Computed values

an isolated pair of neutral Mg and Mo atoms, lowest electronic state found, head-on collision, by centre-of-mass energy / scalar-relativistic Hartree-Fock (remark: not checked against measurements) / closest-approach distance at 1 eV: 2.416 Å / closest-approach distance at 3 eV: 2.066 Å / closest-approach distance at 10 eV: 1.662 Å / closest-approach distance at 30 eV: 1.321 Å / closest-approach distance at 100 eV: 1.004 Å / closest-approach distance at 300 eV: 0.726 Å
gaseous Hacac, name: acetylacetone (enol) / r2SCAN-D4//ωB97X-D3(BJ) / adiabatic ionization energy: 8.56 eV